At the GGA-PBEsol level, the magnesium hafnium sulfide MgHf3S6 (C2/m) (wavelength: 633, thickness: 10) shows a contrast of the reflectance between polarisations at 633 nm of 8 points, a mean absorption of a small sphere in water from 400 to 700 nm of 10.5 μm² per μm³, a mean absorption of a small sphere in water from 700 to 1350 nm of 15.4 μm² per μm³ and a mean ε2 of the transitions between bands from 800 to 2500 nm of 0.5.
At the r²SCAN level, Cs2SeI4 (I4/mmm) (wavelength: 633, thickness: 10) shows a contrast of the reflectance between polarisations at 633 nm of 31 points.
At the r2SCAN+rVV10 level, the sodium palladium bismuth antimonide Na8PdBi7Sb2 (Pm) (wavelength: 633, thickness: 10) shows a contrast of the reflectance between polarisations at 633 nm of 69 points.
According to GGA-PBEsol, BaPt2B (P4/mbm) (wavelength: 633, thickness: 10) has a contrast of the reflectance between polarisations at 633 nm of 17 points.
According to GGA-PBEsol, the sodium platinum boride NaPtB (P-6m2) (wavelength: 633, thickness: 10) has a contrast of the reflectance between polarisations at 633 nm of 73 points and a redness a* less yellowness b* of 34.
According to r²SCAN, the lithium platinum hydride Li2PtH2 (I4/mmm) (wavelength: 633, thickness: 10) has a contrast of the reflectance between polarisations at 633 nm of 72 points.
At the r²SCAN level, Li16In2S7 (I4/mmm) (wavelength: 633, thickness: 10) shows a contrast of the reflectance between polarisations at 633 nm of 28 points.
At the r²SCAN level, CsIr2Bi2 intermetallic (I4/mmm) (wavelength: 633, thickness: 10) shows a contrast of the reflectance between polarisations at 633 nm of 14 points, a mean absorption of a small sphere in water from 400 to 700 nm of 14.2 μm² per μm³, a mean absorption of a small sphere in water from 700 to 1350 nm of 4.3 μm² per μm³ and a mean ε2 of the transitions between bands from 800 to 2500 nm of 5.7.
According to r²SCAN, the barium calcium iridium oxide Ba3CaIr2O9 (P-3m1) has a contrast of the reflectance between polarisations at 633 nm of 2 points, a ratio of the second-greatest to the greatest of the three principal plasma energies of 1, a mean ε2 of the transitions between bands from 800 to 2500 nm of 4.8, a mean absorption of a small sphere in water from 700 to 1350 nm of 10.0 μm² per μm³ and a mean absorption of a small sphere in water from 400 to 700 nm of 11.3 μm² per μm³.
At the r²SCAN level, the potassium tungsten oxide KW2O6 (P4/m) (wavelength: 633, thickness: 10) shows a contrast of the reflectance between polarisations at 633 nm of 71 points, a mean absorption of a small sphere in water from 400 to 700 nm of 3.1 μm² per μm³, a mean absorption of a small sphere in water from 700 to 1350 nm of 38.2 μm² per μm³ and a mean ε2 of the transitions between bands from 800 to 2500 nm of 6.0.
According to GGA-PBEsol, the barium rhodium oxide Ba2RhO4 (I4/mmm) (wavelength: 633, thickness: 200) has a contrast of the reflectance between polarisations at 633 nm of 4 points.
According to GGA-PBEsol, the molybdenum silicide MoSi (Pm-3m) (wavelength: 633, thickness: 10) has a contrast of the reflectance between polarisations at 633 nm of 0 points.
According to GGA-PBEsol, Ba3Nb2O7 (I4/mmm) (wavelength: 633, thickness: 200) has a contrast of the reflectance between polarisations at 633 nm of 0 points.
At the r²SCAN level, YbRhH3 (Pm-3m) (wavelength: 633, thickness: 10) shows a contrast of the reflectance between polarisations at 633 nm of 0 points.
At the GGA-PBEsol level, PdAl2 intermetallic (Fm-3m) (wavelength: 633, thickness: 10) shows a contrast of the reflectance between polarisations at 633 nm of 0 points.
According to GGA-PBEsol, Na2Sr2Hg intermetallic (P4/mmm) (wavelength: 633, thickness: 10) has a contrast of the reflectance between polarisations at 633 nm of 1 points.
At the r2SCAN+rVV10 level, Hg4TaCl6 (Pm) (wavelength: 633, thickness: 10) shows a contrast of the reflectance between polarisations at 633 nm of 60 points.
At the r²SCAN level, the strontium titanium oxide Sr2Ti2O5 (P4_2/mmc) (wavelength: 633, thickness: 10) shows a contrast of the reflectance between polarisations at 633 nm of 5 points, a mean absorption of a small sphere in water from 400 to 700 nm of 3.7 μm² per μm³, a mean absorption of a small sphere in water from 700 to 1350 nm of 27.2 μm² per μm³ and a mean ε2 of the transitions between bands from 800 to 2500 nm of 0.7.
According to GGA-PBEsol, purple plague (AuAl2) (Fm-3m) (wavelength: 633, thickness: 10) has a contrast of the reflectance between polarisations at 633 nm of 0 points.
According to GGA-PBEsol, half-Heusler MgPtSn (wavelength: 633, thickness: 10) has a contrast of the reflectance between polarisations at 633 nm of 0 points, a mean absorption of a small sphere in water from 400 to 700 nm of 35.5 μm² per μm³, a mean absorption of a small sphere in water from 700 to 1350 nm of 2.2 μm² per μm³ and a mean ε2 of the transitions between bands from 800 to 2500 nm of 22.1.
At the r²SCAN level, the lithium copper phosphide Li18Cu12P13 (R3) (wavelength: 633, thickness: 10) shows a contrast of the reflectance between polarisations at 633 nm of 1 points and a redness a* less yellowness b* of 50.
At the GGA-PBEsol level, BaSb3Te4 (Pm-3m) (wavelength: 633, thickness: 10) shows a contrast of the reflectance between polarisations at 633 nm of 0 points.